HSE06 predicts that L21 Ni₂VAl (remark: not checked against measurements; the lattice has imaginary phonons at 295 K in one or more functionals; this method has a lower state, which isn't used) has a spin-summed Fermi surface area of 26.3 Å⁻², a ⟨vF⟩ of 4.55 ×10⁵ m/s and a Fermi-level DOS per atom of 0.439 states/(eV atom).
TASK gives CsCl-type NiAl (remark: not checked against measurements) a spin-summed Fermi surface area of 41.7 Å⁻², a ⟨vF⟩ of 8.38 ×10⁵ m/s and a Fermi-level DOS per atom of 0.370 states/(eV atom).
r2SCAN + spin-orbit coupling gives L10 TiGa (remark: not checked against measurements) a spin-summed Fermi surface area of 31.0 Å⁻², a ⟨vF⟩ of 5.14 ×10⁵ m/s and a Fermi-level DOS per atom of 0.608 states/(eV atom).
r2SCAN gives L10 PdCd (remark: not checked against measurements) a spin-summed Fermi surface area of 25.9 Å⁻², a ⟨vF⟩ of 12.4 ×10⁵ m/s and a Fermi-level DOS per atom of 0.233 states/(eV atom).
LAK gives SnP [I4mm, tetragonal] (remark: not checked against measurements) a spin-summed Fermi surface area of 23.9 Å⁻², a ⟨vF⟩ of 14.3 ×10⁵ m/s and a Fermi-level DOS per atom of 0.238 states/(eV atom).
RPBE gives theta-CuAl2 [I4/mcm] (remark: not checked against measurements) a spin-summed Fermi surface area of 40.3 Å⁻², a ⟨vF⟩ of 12.0 ×10⁵ m/s and a Fermi-level DOS per atom of 0.338 states/(eV atom).
LAK gives Pt2Mo-type VNi2 [Immm] (remark: not checked against measurements) a spin-summed Fermi surface area of 43.9 Å⁻², a ⟨vF⟩ of 4.15 ×10⁵ m/s and a Fermi-level DOS per atom of 0.804 states/(eV atom).
r2SCAN gives CaAg [Cmcm] (remark: not checked against measurements) a spin-summed Fermi surface area of 22.4 Å⁻², a ⟨vF⟩ of 7.11 ×10⁵ m/s and a Fermi-level DOS per atom of 0.649 states/(eV atom).
TASK predicts that Heusler LiAg₂In [Fm3̄m, cubic] (remark: not checked against measurements) has a spin-summed Fermi surface area of 31.9 Å⁻², a ⟨vF⟩ of 14.4 ×10⁵ m/s and a Fermi-level DOS per atom of 0.250 states/(eV atom).
RPBE predicts that LuNi₂Si₂ [I4/mmm, tetragonal] (remark: not checked against measurements) has a spin-summed Fermi surface area of 30.6 Å⁻², a ⟨vF⟩ of 5.03 ×10⁵ m/s and a Fermi-level DOS per atom of 0.680 states/(eV atom).
r2SCAN + spin-orbit coupling gives B2 PdBe [Pm3̄m, cubic] (remark: not checked against measurements; the lattice has imaginary phonons at 295 K in one or more functionals) a spin-summed Fermi surface area of 38.1 Å⁻², a ⟨vF⟩ of 8.58 ×10⁵ m/s and a Fermi-level DOS per atom of 0.517 states/(eV atom).
r2SCAN predicts that YRh₂Si₂ [I4/mmm, tetragonal] (remark: not checked against measurements) has a spin-summed Fermi surface area of 19.6 Å⁻², a ⟨vF⟩ of 5.95 ×10⁵ m/s and a Fermi-level DOS per atom of 0.454 states/(eV atom).